DFT results

compound  space group  system  method  direction-averaged surface stress (tensile positive) [N/m]
FeTaTe3  P21/m  (101) surface, ending in Te over Te and Ta  r²SCAN+rVV10  0.2
ScRh$_{4}$In$_{3}$  No. 139  (001) face, top layer a half layer of In, then 2 Rh  DFT-r2SCAN  2.6
La$_{3}$InTe$_{2}$  No. 71  (103) face, top layer La$_{3}$InTe$_{2}$, then La$_{3}$InTe$_{2}$  r²SCAN+rVV10  0.8
VIr$_{2}$Al$_{8}$  No. 71  (011) face, top layer a half layer of V, then Al  DFT-r2SCAN  0.6
cubic Nb$_{3}$Sn  -  (211) face, top layer Nb, then NbSn  DFT-r2SCAN  1.6
LaPdAs  No. 194  (0001) face, top layer a half layer of La, then PdAs  DFT-r2SCAN  0.3
alpha-TiPd  -  (100) face, top layer TiPd, then TiPd  DFT-r2SCAN  1.3
TbMgSn  No. 139  (101) face, top layer a half layer of Mg, then Tb  DFT-r2SCAN  0.4
Zr$_{6}$CN  No. 163  (10-10) face, top layer a half layer of Zr$_{4}$N$_{2}$, then Zr$_{4}$C  DFT-r2SCAN  2.0
ErNiSn  No. 62  (100) face, top layer Er, then NiSn  DFT-r2SCAN  1.2
Cs2IrCl6 (dicesium hexachloroiridate)  Fm-3m, no. 225  (110) face, terminated by 2 Cl over Cs2IrCl2  r²SCAN+rVV10  0.1
SrGe2  Pnma  (100) surface, ending in Sr over Ge  DFT-r2SCAN  0.7